Computed values

bare AlAs(110), reaction Si (adatom) + Al (top layer) → Si (top layer) + Al (adatom) (incorporation of an adatom), lateral cell area of 1.36 nm² by r²SCAN+rVV10 → Bader charge of the Si atom (as an adatom) -0.40 e, Bader charge of the Si atom (in the top layer) 0.37 e
the reaction AlH(CH3)2F* → Al(CH3)2F* + H* on Al-terminated RuAl(100) by harmonic transition-state theory on optB88-vdW//rev-vdW-DF2 (remark: the same calculation in rev-vdW-DF2 missed its lab check on barriers; only an estimate, as no saddle converged) → log10(k_1/s⁻¹), forward step, T = 200 °C 6.2, log10(k_1/s⁻¹), forward step, T = 300 °C 7.4, log10(k_1/s⁻¹), forward step, T = 400 °C 8.3, log10 k_b (s⁻¹ per site, unit coverages) at 300 °C 9.5
glassy Ga2O3, O atom (bonded to 3 Ga; 3.92 Å from the defect) at an O vacancy (charge 0; the missing O was bonded to 4 Ga; nearest metals Ga at 1.4 Å, Ga at 2.0 Å, Ga at 2.1 Å, Ga at 2.2 Å and Ga at 3.4 Å) by LAK on r²SCAN geometries (remark: such values missed their lab check; a learned potential made the glass) → ¹⁷O quadrupole coupling C_Q (eQV_zz/h) 6.37 MHz
HfO2 (amorphous) contacted on both sides by Ti3AlC(001), mean line of the regular Ti atoms inside the electrode in a stack by PBEsol ΔSCF on r²SCAN geometries (remark: one small model of the interface) → XPS binding energy of Ti 2p3/2 with respect to the Fermi level, calibrated to a single experimental line 454.62 eV
Σ11 (995)/(-3 -3 13)[1-10] asymmetric tilt grain boundary in fcc Rh by PBEsol + Landauer transport (remark: the same calculation in r2SCAN missed its lab check; a lower structure may exist; may depend on the cell's size) → resistance–area product (RA) 0.365 fΩ m², electron reflection coefficient R (mean), (995) side incidence 44.1 %, electron reflection coefficient R (mean), (-3 -3 13) side incidence 47.0 %, area-normalized Landauer conductance 1.250 ×10¹⁵ S/m²
amorphous In-Ga-Zn oxide (In:Ga:Zn = 1:2:1), O atom (bonded to 2 In and 1 Zn; 3.15 Å from the defect) at an O vacancy (charge +2; the missing O was bonded to 3 Ga; nearest metals Ga at 2.5 Å, Ga at 2.6 Å, Ga at 2.8 Å, Zn at 3.5 Å and Ga at 3.6 Å) by r2SCAN (remark: not checked against measurements; a learned potential made the glass; includes a lasting rearrangement of the glass; without the cell's charged background, about 0.2 eV higher per unit of positive charge; with the core hole its sign may differ) → O 1s binding energy shift without final-state effects, relative to the O average in the defect-free film -0.70 eV, change in the atom's initial-state O 1s binding energy on introducing the defect -0.01 eV
TiC (Fm-3m), B bound to the Ti vacancy, B next to 4 C, host C displaced off the lattice sites, including the vacancy's formation, B taken from B2H6 with release of H2, removed Ti referred to the pure element by RPBE on rescaled r²SCAN geometries (remark: not checked against measurements) → energy of solution ΔE_sol (ZPE not included) 4.76 eV, energy of solution corrected for zero-point vibrations using r2SCAN frequencies 4.45 eV
C at the 52.2° Σ75 (3 -4 0)/(2 -11 10) asymmetric GB in bcc Mo, lowest arrangement found, 1.34 solute atoms per nm² by PBEsol + Landauer transport (remark: the same calculation in r2SCAN missed its lab check on pure metals' clean boundaries) → change in specific resistance relative to the clean grain boundary 0.040 fΩ m², resistance–area product (RA) 0.946 fΩ m², electron reflection coefficient R (mean), (3 -4 0) side incidence 53.8 %, electron reflection coefficient R (mean), (2 -11 10) side incidence 53.1 %, area-normalized Landauer conductance 0.5655 ×10¹⁵ S/m²
AlPd5I2 (I4/mmm), at the r2SCAN equilibrium geometry by r2SCAN (remark: without dispersion, so weakly bound layers or chains may lie too far apart) → Sharvin conductance per unit area through the (001) plane 0.0634 ×10¹⁵ S/m², Sharvin conductance per unit area through the (100) plane 0.190 ×10¹⁵ S/m², Sharvin conductance per unit area through the (110) plane 0.237 ×10¹⁵ S/m², Sharvin conductance per unit area through the (101) plane 0.187 ×10¹⁵ S/m², Sharvin conductance per unit area through the (111) plane 0.234 ×10¹⁵ S/m²
aqueous [Cd(C3H4N2)(H2O)5]²⁺ ion, octahedral, singlet, ligand bound by 1 ring N, protonated at ring N; ligand, in any protonation state: imidazole by B3LYP-D4/C-PCM with no outer waters → largest harmonic wavenumber 3830 1/cm
clean GaN(10-10), reaction Hf(NMe2)4 → Hf(NMe2)3* + NMe2* (dissociative adsorption), lateral cell area of 0.99 nm² by r²SCAN+rVV10 (remark: other bonds change too) → zero-point vibrational energy (ZPVE) correction to the reaction energy of the product relative to the separated reactants -0.02 eV
iPr-dad adsorbed on Co/Si-terminated CoSi(100), iPr-dad: 1,4-diisopropyl-1,4-diazabutadiene by RPBE//rev-vdW-DF2 (remark: the same calculation in rev-vdW-DF2 missed its lab check) → energy of adsorption (negative = exothermic) -0.53 eV, E_form (ref. CH4(g), NH3(g), H2(g)) 9.07 eV
wurtzite-structure AlN containing 8.33 at.% gallium and 8.33 at.% gadolinium relative to total cations, 0 GPa, Al40Ga4Gd4N48 quasirandom supercell, single configuration by r2SCAN (remark: the same calculation in r2SCAN+rVV10 missed its lab check) → kt² 6.3 %
the reaction NH3* + F* → NH2* + HF* on Si-terminated NiSi2(111) by rev-vdW-DF2 (remark: this method missed its lab check; no saddle was found on the path; the top lies below the separated reactants or products) → maximum energy along the proposed reaction path, relative to the separately adsorbed reactants 0.99 eV
CH adsorbed on Ni-terminated δ-Ni2Si(100) (axes b < a < c) by rev-vdW-DF2 (remark: this method missed its lab check) → formation energy referenced to gas-phase CH4 and H2 1.55 eV
Pd adatom on the Pd/Si-terminated (0001) surface of Fe2P-type Pd2Si, unreconstructed, termination with the lowest surface energy by r2SCAN (remark: not checked against measurements; the crystal distorts easily, so it may depend on the cell) → effective formation energy, measured from the perfectly stoichiometric bulk crystal at 300 °C 0.67 eV
glassy InGaZnO4, Ga atom (bonded to 4 O; 3.96 Å from the defect) at an O vacancy holding one H (charge -1; as H on metal; the missing O was bonded to 1 In and 3 Zn; nearest metals Zn at 1.7 Å, Zn at 1.9 Å, Zn at 2.6 Å, In at 3.1 Å and Ga at 3.3 Å) by LAK on r²SCAN geometries (remark: such values missed their lab check; a learned potential made the glass; metals trap two of the electrons, and in HSE06 such forms are almost never as stable as charge +1) → ⁷¹Ga quadrupolar coupling constant C_Q -19.7 MHz
CdPd5Se (P4/mmm), at the r2SCAN equilibrium geometry by r2SCAN → average Fermi velocity 4.93 ×10⁵ m/s
elementary step CH2CCH2* → CH2CCH* + H* at the Al/Rh-terminated (110) surface of RhAl by harmonic transition-state theory on RPBE//rev-vdW-DF2 → log10(k_1/s⁻¹), forward step, T = 200 °C 6.6, log10(k_1/s⁻¹), forward step, T = 300 °C 7.9, log10(k_1/s⁻¹), forward step, T = 400 °C 8.7, log10 k_b (s⁻¹ per site, unit coverages) at 300 °C 4.4, reactive sticking coefficient at 300 °C (log10) -4.6
rutile-type TiO2 with 1 Al on the Ti sublattice and 1 F on the O sublattice per 16-formula-unit cell, minimum-energy configuration among those examined, no residual stress, sp. gr. Cm, rutile parent-cell axes (a ≤ b) by LDA (remark: not checked against measurements) → cell length a 4.544 Å, unit cell parameter b 4.544 Å, unit-cell dimension c 2.916 Å, cell volume divided by the number of formula units 30.11 Å^3, maximum deviation from 90° of the angles between lattice vectors 0.4 °
Al2O3 (amorphous, bare surface), aniline adsorbed, slab cell with a surface area of 1.11 nm² by HSE06-D3(BJ)//r²SCAN+rVV10 (remark: not checked against measurements; one patch of a glass that a learned potential made) → adsorption energy for molecular (undissociated) adsorption, negative if favorable -1.87 eV
gaseous NHtBu, name: tert-butylaminyl radical by r²SCAN-D4//ωB97X-D3(BJ) (remark: not checked against measurements) → vertical ionisation energy (VIE) 9.60 eV, IE_ad (rearranged cation structure) 5.04 eV, electron affinity (vertical) 0.47 eV, vertical detachment energy of the anion 0.70 eV
CF2Br⁻ + CF2Br channel of DEA to gaseous CF2BrCF2Br, parent molecule: 1,2-dibromotetrafluoroethane by CCSD(T)//ωB97X-D3(BJ) (remark: not checked against measurements) → thermodynamic threshold (T = 0 K) 1.50 eV
Ge–Si bond oxidation in Ge(SiH3)(OH)2-SiH3 (SiGe model cluster) by aqueous HO2⁻, 1 further explicit water, etchant at 1 mol/L, multistep oxidation by ωB97M-V/C-PCM//B3LYP-D4 (remark: this method missed its lab check; no saddle was found, so a constrained structure stands in for it; with so few waters the separated reactants lie too high, so the etchant seems too reactive) → Gibbs energy at 25 °C of the second transition state, where the germanium–silicon bond breaks, referenced to infinitely separated reactants -26.8 kJ/mol
hydroxylated (-111) surface of monoclinic HfO2 with 2.3 terminal OH/nm² and 2.3 bridging OH/nm², band of the bend of OH bonded to two Hf (the 4th highest in wavenumber of 4 such; one mode per cell) at the reacting site after the step O-H* + Hf(OMe)4 → O-Hf(OMe)3* + MeOH, A_cell = 1.3 nm² by rev-vdW-DF2 (remark: not checked against measurements; the product may have lower forms) → IR intensity per cell with the field normal to the surface 40 km/mol
gas-phase ion-pair formation e⁻ + Ru(CO)2(CNMe) → Ru(CO)2⁺ + CNMe⁻ (as loosely held pieces) + e⁻, CNMe: methyl isocyanide by PBE0-D3(BJ)//ωB97X-D3(BJ) (remark: not checked against measurements) → thermodynamic threshold (T = 0 K) 9.72 eV
isolated neutral Rh–Pd atom pair, lowest-energy state found, separate α and β spatial orbitals by scalar-relativistic r²SCAN → net number of unpaired electrons at 2 Å 3, net number of unpaired electrons at 2.2 Å 3
TaO⁻ formation by electron attachment to gas-phase TaOBr with loss of a neutral bromine atom by B2GP-PLYP-D3(BJ)//ωB97X-D3(BJ) (remark: not checked against measurements; a ground state's spin is unsure; spin-contaminated) → thermodynamic threshold (T = 0 K) 3.05 eV
O dangling bond (backed by one Si) with added H near the interface of SiO2 on Si(001) (model 4), d_int = 7.4 Å (in a-SiO2, from interface #1) by r2SCAN (remark: one site in one model; a lower structure may be missing; the same calculation in HSE06 missed its lab check) → binding energy (positive if bound) relative to interstitial H 4.5 Å into the amorphous SiO2 (Fermi level at the VBM of Si) 3.63 eV, binding energy (positive if bound) relative to interstitial H 4.5 Å into the amorphous SiO2 (Fermi level at mid-gap of Si) 3.63 eV, binding energy (positive if bound) relative to interstitial H 4.5 Å into the amorphous SiO2 (Fermi level at the CBM of Si) 3.63 eV
short-circuited metal-insulator-metal stack (metal: Cu(111), insulator: wurtzite Al0.86Sc0.14N(0001)), monodomain ferroelectric 8 cation layers thick, fcc Cu strained to be commensurate with it, less abundant cation ordered into zigzag chains, sharp interfaces by PBEsol on r²SCAN+rVV10 geometries (remark: not checked against measurements) → through-thickness electric field in the film (positive along P, negative against it) -0.6 MV/cm
ZnLi2Si (P63/mmc), at the r2SCAN equilibrium geometry by PBEsol + Boltzmann transport with a constant mean free path (remark: not checked against measurements) → transverse ordinary magnetoresistance Δρ/ρ_0 (three-axis mean, B × mean free path = 100 T·nm) 2.1 %, transverse ordinary magnetoresistance Δρ/ρ_0 (three-axis mean, B × mean free path = 1000 T·nm) 47 %, orbital Δρ_∥/ρ_0 averaged over three axes at Bℓ = 100 T·nm 0.20 %, orbital Δρ_∥/ρ_0 averaged over three axes at Bℓ = 1000 T·nm 3.3 %
amorphous In-Ga oxide (In:Ga = 1:1), O atom (bonded to 2 In and 2 Ga at 1.88 to 2.23 Å), defect-free, quenched sample 2 by r2SCAN (remark: such values missed their lab check; a learned potential made the glass) → ¹⁷O quadrupole coupling C_Q (eQV_zz/h) -1.83 MHz, asymmetry parameter η of the electric field gradient tensor 0.63